Computed values

w-AlN, selenium at the nitrogen position, charge +1
functional: r²SCAN
remark: such values missed their lab check
initial-state contribution to the N 1s XPS binding-energy shift from the pristine crystal, averaged over 3 atoms 3.1 Å from the defect centre: 0.38 eV
initial-state ΔE_B(N 1s) w.r.t. perfect crystal (avg. of 6 atoms at r = 3.2 Å from defect center, lower-valued of 2 site types at this r): 0.50 eV
mean N 1s BE shift vs. defect-free bulk in the initial-state approximation (2 atoms 3.2 Å from the defect centre, higher-valued of 2 groups at this distance): 0.56 eV
initial-state chemical shift of the nitrogen 1s binding energy for one atom 4.8 Å from the centre of the defect, referenced to the perfect lattice: 0.83 eV

β-Si3N4 (space group P6_3/m), carbon interstitial defect, charge +2
functional: r²SCAN
remark: such values missed their lab check
initial-state contribution to the N 1s XPS binding-energy shift from the pristine crystal, averaged over 2 atoms 1.4 Å from the defect centre: 3.79 eV
initial-state N 1s ΔBE referenced to the defect-free host (1 atom, distance to defect center 2.3 Å, algebraic minimum over 2 nonequivalent sites at that distance): 1.26 eV
initial-state N 1s core-level binding energy shift relative to the pristine crystal for an atom 2.3 Å from the defect center (higher value of 2 inequivalent site types at that distance): 1.84 eV
initial-state contribution to the N 1s XPS binding-energy shift from the pristine crystal, averaged over 2 atoms 2.7 Å from the defect centre: 0.98 eV
initial-state chemical shift of the nitrogen 1s binding energy for one atom 3.1 Å from the centre of the defect, referenced to the perfect lattice: 1.23 eV
initial-state chemical shift of the nitrogen 1s binding energy for one atom 3.4 Å from the centre of the defect, referenced to the perfect lattice: 1.13 eV

α-GaN, sulfur at the nitrogen position next to a nitrogen interstitial, charge 0
functional: r²SCAN
remark: such values missed their lab check
initial-state contribution to the N 1s XPS binding-energy shift from the pristine crystal, averaged over 2 atoms 3.9 Å from the defect centre: -0.43 eV
initial-state chemical shift of the nitrogen 1s binding energy for one atom 4.8 Å from the centre of the defect, referenced to the perfect lattice: 0.21 eV